First-principles data

Task: estimate the r²SCAN result for InAl4P2Sb3 (space group Imm2, orthorhombic) (uniaxial [001] strain of -0.75%).
Answer: computed smallest direct gap 1.084 eV

Q: What does HSE06 give for Zr2CaBaO6 (space group P4/mmm, tetragonal)?
A: The computed smallest direct gap is 4.856 eV.

Q: What does GW (G0W0@r2SCAN) give for C4H3F2N (space group Pbca, orthorhombic)?
A: The computed smallest direct gap is 6.192 eV.

Task: estimate the HSE06 result for Cr2CdSrO8 (space group I-4m2, tetragonal).
Answer: computed smallest direct gap 3.853 eV

Q: What does ωB97X give for C24H15F6O8PSe8 (space group P-1, triclinic) (remark: doubtful)?
A: The computed smallest direct gap is 3.293 eV.

Task: estimate the GW (G0W0@PBE) result for cinnabar-type mercury selenide (space group P3221, trigonal) (at p = 1 GPa).
Answer: computed smallest direct gap 1.276 eV
In the lab, HgSe (F-43m) at ambient pressure shows a band gap of 0.0 eV (zero-gap material).

Task: estimate the optB86b-vdW result for ytterbium monoselenide (YbSe) (space group Pm-3m, cubic) (remark: 4f levels left out).
Answer: computed smallest direct gap 0.370 eV

Q: What does LDA give for CH4N2Se (space group P-421m, tetragonal) (+3% (001) biaxial strain)?
A: The computed smallest direct gap is 3.481 eV.

Task: estimate the HSE06 result for MgHg3CdTe5 (space group R3m, rhombohedral).
Answer: computed smallest direct gap 0.528 eV

Task: estimate the MS1 result for Si6H12N3OP (space group R3m, rhombohedral).
Answer: computed smallest direct gap 3.181 eV

Task: estimate the TASK result for CO2 (space group Pbcn).
Answer: computed smallest direct gap 9.723 eV

Task: estimate the HLE16 result for pyrochlore bismuth stannate (space group Fd-3m, cubic) (-2% (110) biaxial strain).
Answer: computed smallest direct gap 3.918 eV

Q: What does HSE06 give for Sn2Mg4S3Se3 (space group Cm, monoclinic)?
A: The computed smallest direct gap is 1.538 eV and the directionally averaged hole effective mass (harmonic mean) is 0.539 m_0.

Task: estimate the HSE12s result for Cu2TiTe3 (space group P21/m).
Answer: computed smallest direct gap 0.483 eV

Q: What does HSE06+D3(BJ) give for C5H5N3O (space group P-1, triclinic) (at p = 6 GPa)?
A: The computed smallest direct gap is 3.483 eV.

Q: What does GGA-PBEsol give for ZnCd3Mg2O6 (space group P2/m, monoclinic) (uniaxial [010] strain of -1%)?
A: The computed smallest direct gap is 0.752 eV.

Q: What does GGA-PBEsol give for MgAgGaSe3 (space group Cm)?
A: The computed smallest direct gap is 0.238 eV.

Q: What does GGA-PBEsol give for Sc2CdSiO6 (space group R3, rhombohedral) (using the CdIn2SiO6 cell parameters)?
A: The computed smallest direct gap is 3.484 eV.

Task: estimate the HSE06 result for K2ScInO4 (space group P-6m2).
Answer: computed smallest direct gap 4.009 eV and directionally averaged hole effective mass (harmonic mean) 1.227 m_0

Task: estimate the r²SCAN result for RbMgCuTe2 (space group I-4m2) (+2% uniaxial strain along [110]).
Answer: computed smallest direct gap 2.095 eV

Task: estimate the HSE06+D3 result for CH7N7O4 (space group Pc) (at 4.5 GPa).
Answer: computed smallest direct gap 3.305 eV

Q: What does HSE06+D3(BJ) give for C29H23OP (space group Cc) (at 2 GPa) (remark: doubtful: the cell isn't fully relaxed)?
A: The computed smallest direct gap is 4.468 eV.

Q: What does LDA give for C8H6BrN3O2 (space group P-1) (+1.2% biaxial strain in the (001) plane)?
A: The computed smallest direct gap is 2.926 eV.

Task: estimate the SG4 result for cesium uranate (Cs2UO4) (space group Cmmm, orthorhombic) (uniaxial [100] strain of +1%).
Answer: computed smallest direct gap 2.090 eV